Calculated properties

formula, case, functional, remark, result
Ga vacancy near the interface of Al₂O₃ on the Ga-terminated surface of GaAs(001), "d = 6.1 Å from interface 1 on the GaAs side, upper GaAs (001) face with cation termination contacting Al₂O₃, 4×As coordination", HSE06, one site in one model; not converged with the cell's size; this method missed its lab check, "ε(-2/-3) − E_VBM, GaAs 0.69 eV; (-2/-3) charge transition level below the CBM of GaAs 0.56 eV; E(-2/-3) − E_V, with E_V of amorphous Al₂O₃ 3.43 eV; depth of the (-2/-3) defect level below the conduction band edge of amorphous Al₂O₃ 2.01 eV"
"vacant As site close to the coherent, pseudomorphic In₀.₅Ga₀.₅P/GaAs(001) interface", "7.7 Å deep in GaAs, measured from interface 1, 4-fold coordinated by Ga", HSE06, one site in one model; the defect moves or rebonds away from this site; not converged with the cell's size; this method missed its lab check, "ε(-1/-3) − E_VBM, GaAs 0.95 eV; (-1/-3) charge transition level below the CBM of GaAs 0.30 eV; ε(-1/-3) − E_VBM, In₀.₅Ga₀.₅P 1.30 eV; (-1/-3) charge transition level below the CBM of In₀.₅Ga₀.₅P 0.45 eV"
oxygen vacancy (V_O) in the vicinity of the HfO₂/GaAs(110) interface, "0.8 Å into the amorphous HfO2 from interface 1, the upper (110) face of GaAs against HfO2, at a site bonded to 1 Ga + 2 Hf", HSE06, one site in one model; the glass itself may hold the carrier; not converged with the cell's size; this method missed its lab check, "ε(0/-2) − E_VBM, GaAs 1.10 eV; (0/-2) charge transition level below the CBM of GaAs 0.15 eV; E(0/-2) − E_V, with E_V of amorphous HfO₂ 4.58 eV; depth of the (0/-2) defect level below the conduction band edge of amorphous HfO₂ 0.98 eV"
"vacant As site close to the coherent, pseudomorphic Al₀.₂₅Ga₀.₇₅As/GaAs(001) interface", "5.0 angstroms inside the Al₀.₂₅Ga₀.₇₅As from interface 1, at a site with 1 Al and 3 Ga bonds", HISS, one site in one model; the defect moves or rebonds away from this site; includes a wider rearrangement of the stack; not converged with the cell's size; the same calculation in HSE06 missed its lab check, "ε(-1/-3) − E_VBM, GaAs 1.17 eV"